{"formula": "rutile manganese difluoride", "sg": "P42/mnm, No. 136", "case": "nickel incorporated on the manganese sublattice, 1 out of 8", "xc": "LAK", "net magnetic moment of the simulation cell (spin only) [Bohr magnetons]": 3, "maximum atom-resolved spin moment [Bohr magnetons]": 4.604}
{"formula": "Sn2TeS2Se", "sg": "Cm", "xc": "PW91", "remark": "doubtful: it includes the strain energy of another functional's geometry", "E_mix (ref. Sn2S3Se and Sn2Te3Se, both Cm) [meV atom⁻¹]": 22.63}
{"formula": "ScAlO3", "sg": "R3c", "case": "Cd substituting for Al, 1 in 8", "xc": "PET-OMat-S (machine-learned potential)", "energy of substitution [eV]": 6.7}
{"formula": "(010) B2MnNb surface", "sg": "Amm2, No. 38", "case": "4.8-Å-thick slab", "xc": "PET-OMat-S (machine-learned potential)", "surface formation energy [J/m^2]": 3.2}
{"formula": "Pb3S2Se", "sg": "Imm2", "xc": "PBE", "atomic volume [Å^3/atom]": 28}
{"formula": "(010) ordered W0.5Mo0.5 surface", "sg": "Cmmm, No. 65", "case": "9.0-Å-thick slab", "xc": "PBE+rVV10L", "remark": "doubtful", "density of states within about 0.2 eV of the Fermi energy [states/eV per atom]": 0.951}
{"formula": "tetragonal scheelite BiVO4", "sg": "I41/a", "case": "(001) surface, 8.7 Å film", "xc": "PET-MAD-S 1.6+D3(BJ) (machine-learned potential)", "surface formation energy [J/m^2]": 0.7}
{"formula": "(010) GeMoSi3W surface", "sg": "Amm2, No. 38", "case": "6.8-Å-thick slab", "xc": "r2SCAN", "avg. NN distance r_NN [Å]": 2.533, "z_max − z_min of the slab's atomic positions [Å]": 4.972, "minimum nearest-neighbour distance [Å]": 2.481}